Computed values

crystal & space group & system & functional & remark & formation energy [eV] \\
\hline
LaYTa2O8 & P2 & neutral O self-interstitial (O(i)), supercell size: 24 atoms, reference: pure elements & DFT (r2SCAN) & doubtful: it includes the strain energy of another functional's geometry & 1.1 \\
NbSSe & P3m1 & neutral S vacancy (V(S)) (site 2 of 4), supercell size: 36 atoms, reference: pure elements & PBE+D3(BJ) & - & 3.1 \\
TiNbB2 & Amm2 & neutral B self-interstitial (B(i)), supercell size: 28 atoms, reference: pure elements & LAK & doubtful: it includes the strain energy of another functional's geometry & 2.8 \\
Hf3S4Se2 & - & neutral Se antisite on the S site (Se(S)) (site 2 of 4) in a sheet, supercell size: 27 atoms, reference: pure elements & MS2 & doubtful: it includes the strain energy of another functional's geometry & 0.5 \\
AlNbO4 & I-4m2 & neutral Al antisite on the Nb site (Al(Nb)), supercell size: 30 atoms, reference: pure elements & DFT (PBEsol) & - & 3.7 \\
In4Ga3As7 & Cm & neutral As vacancy (V(As)) (site 4 of 7), supercell size: 42 atoms, reference: pure elements & MACE-MPA-0+D3(BJ) (machine-learned potential) & - & 2.3 \\
β-Si3N4 & - & neutral Si vacancy (V(Si)), 28-site supercell, μ_Si at the Si-rich limit & PET-OMat-S (machine-learned potential) & - & 11.2 \\
YScGaN3 & P3m1 & neutral N interstitial, under -3% of biaxial strain in the (0001) plane, 24-atom cell, from the pure elements & DFT (PBEsol) & doubtful: it includes the strain energy of another functional's geometry & 2.9 \\
Ti3Co3Ge2Si & P3 & neutral C in an interstitial position (C(i)), supercell size: 27 atoms, reference: pure elements & DFT (r2SCAN) & doubtful: it includes the strain energy of another functional's geometry & 1.0 \\
ordered Ge0.25Si0.75O2 & C2 & neutral Si self-interstitial (Si(i)), supercell size: 24 atoms, reference: pure elements & SevenNet-0 (machine-learned potential) & - & 1.7 \\
3C-SiC & F-43m & neutral H in an interstitial position (H(i)), 54-site supercell, μ_C at the C-rich limit & DFT (PBE) & - & 2.6 \\
O3-NaCoO2 & - & neutral O self-interstitial (O(i)), supercell size: 28 atoms, reference: pure elements & DFT (PBEsol) & - & 1.8 \\
KLiHfN2 & Pmm2 & neutral Hf vacancy (V(Hf)), supercell size: 30 atoms, reference: pure elements & DFT (LDA) & doubtful: it includes the strain energy of another functional's geometry & 10.9 \\
Mg2GeSiN4 & I-4 & neutral Si vacancy (V(Si)), supercell size: 40 atoms, reference: pure elements & DFT (PBE) & doubtful: it includes the strain energy of another functional's geometry & 11.3 \\
CoNi2Si6 & Immm & neutral Ni vacancy (V(Ni)), supercell size: 36 atoms, reference: pure elements & DFT (PBEsol) & - & 2.6 \\
Li6ZnO4 & P42/nmc & neutral O vacancy (V(O)), supercell size: 44 atoms, reference: pure elements & DFT (LDA) & doubtful: it includes the strain energy of another functional's geometry & 6.3 \\
WVS2Se2 & P3m1 & neutral O interstitial, 24-atom cell, from the pure elements & PBE+D3(BJ) & - & -0.3 \\
Ba2ZrSnO6 & P4/mmm & neutral Zr vacancy (V(Zr)), supercell size: 40 atoms, reference: pure elements & PET-OMat-S (machine-learned potential) & - & 15.6 \\
AlB2-type CrB2 & - & neutral Cr vacancy (V(Cr)), 24-site supercell, μ_B at the B-rich limit & DFT (PBEsol) & - & 0.0 \\
TeSe5 & P1 & neutral Se-on-Te antisite, 30-atom cell, Te-rich & PBE+rVV10L & doubtful: it includes the strain energy of another functional's geometry & 0.1 \\
Pd5CdAs & P4/mmm & neutral Cd interstitial, 28-atom cell, from the pure elements & DFT (PBE) & - & 0.8 \\
Nowotny–Juza LiMgAs & - & neutral Mg vacancy (V(Mg)), supercell size: 48 atoms, reference: pure elements & DFT (PBE) & - & 3.3 \\
ordered Sn0.25Ge0.375Si0.375 & P1 & neutral Ge antisite on the Sn site (Ge(Sn)) (next to 2 Ge, 1 Si and 1 Sn), supercell size: 32 atoms, reference: pure elements & DFT (PBEsol) & - & -0.1 \\
pyrite PtP2 & - & neutral P vacancy (V(P)), 24-site supercell, μ_Pt at the Pt-rich limit & DFT (PBEsol) & - & 2.7 \\
Sc2TaNbO8 & P2 & neutral Cu in an interstitial position (Cu(i)), supercell size: 24 atoms, reference: pure elements & DFT (PBE) & - & 4.0 \\
HfPtSi & Pnma & neutral Pt vacancy (V(Pt)), supercell size: 24 atoms, reference: pure elements & DFT (PBE) & - & 2.9 \\
WMoSSe3 & Cm & neutral Mo self-interstitial (Mo(i)), supercell size: 24 atoms, reference: pure elements & PBE+D3(BJ) & - & 2.9 \\
Sn3GeO8 & Cmmm & neutral O vacancy (site 3 of 3), 24-atom cell, from the pure elements & DFT (PBE) & - & 3.8 \\
Li2NiIn & F-43m & neutral Ni vacancy (V(Ni)), supercell size: 32 atoms, reference: pure elements & MACE-MPA-0 (machine-learned potential) & - & 0.6 \\
ordered Cs0.5Rb0.5 & P4/mmm & neutral Cs antisite on the Rb site (Cs(Rb)), 32-site supercell, μ_Cs at the Cs-rich limit & DFT (LDA) & doubtful: it includes the strain energy of another functional's geometry & 0.0 \\
WS3 & Imma & neutral W vacancy (V(W)), 32-site supercell, μ_S at the S-rich limit & DFT (PBE) & doubtful: it includes the strain energy of another functional's geometry & 1.2 \\
tetragonal BiOBr & P4/nmm & neutral Bi vacancy, 24-atom cell, from the pure elements & r2SCAN+D4 & doubtful: it includes the strain energy of another functional's geometry & 7.4 \\